DFT results

crystal & symmetry & case & theory & result \\
\hline
Ca4Mn4Sn3Ge & I4mm & on the lattice of Sr4Mn4Sn3Ge & DFT-LDA & density of states within about 0.4 eV of the Fermi level 0.915 states/eV per atom; spin polarisation near the Fermi level -19.71 %; largest spin moment on one atom 3.270 μB \\
PtAg & No. 70 & - & r2SCAN+D3(BJ) & density of states within about 0.4 eV of the Fermi level 0.739 states/eV per atom \\
Ca3Hf2ZrSb6 & No. 8 & - & DFT (PBEsol) & density of states within about 0.4 eV of the Fermi level 0.327 states/eV per atom; shear modulus (Hill average) 25.68 GPa; Young's modulus (Hill average) 67.31 GPa; highest zone-centre vibration of the computed cell 196.4 cm⁻¹; energy of mixing from CaZrSb2 and CaHfSb2 in the R3m structure 0.021 meV/atom; Poisson's ratio (Hill average) 0.311 \\
TiB & Pnma & - & SG4 & density of states within about 0.4 eV of the Fermi level 0.536 states/eV per atom \\
TaWV2S8 & No. 25 & - & r2SCAN+D3(BJ) & density of states within about 0.4 eV of the Fermi level 0.276 states/eV per atom; spin polarisation near the Fermi level -28.04 %; largest spin moment on one atom 1.249 μB \\
Cu3Au-type VIr3 & - & - & revTPSS & density of states within about 0.4 eV of the Fermi level 0.656 states/eV per atom \\
Ag3Y6Al2In & No. 71 & lattice parameters set to Mg3Y6Al2In values & DFT (PBEsol) & density of states within about 0.4 eV of the Fermi level 0.801 states/eV per atom \\
NbMo2W & No. 123 & - & WC & density of states within about 0.4 eV of the Fermi level 0.500 states/eV per atom; highest zone-centre vibration of the computed cell 279.7 cm⁻¹ \\
ScAlB4 & No. 191 & superlattice with 2/2 periodicity & HSE06 hybrid DFT & density of states within about 0.4 eV of the Fermi level 0.154 states/eV per atom \\
Y2CrN & C2/m & - & DFT (PBEsol) & density of states within about 0.4 eV of the Fermi level 0.795 states/eV per atom; spin polarisation near the Fermi level -3.50 %; highest zone-centre vibration of the computed cell 411.1 cm⁻¹; largest spin moment on one atom 3.549 μB \\
LaY3Rh4 & No. 8 & - & HSE12+SOC & density of states within about 0.4 eV of the Fermi level 0.272 states/eV per atom; energy of mixing from LaRh and YRh in the Cmcm structure 7.545 meV/atom \\
columbium carbide (NbC) & No. 189 & - & HSE12 & density of states within about 0.4 eV of the Fermi level 0.314 states/eV per atom; highest zone-centre vibration of the computed cell 822.9 cm⁻¹ \\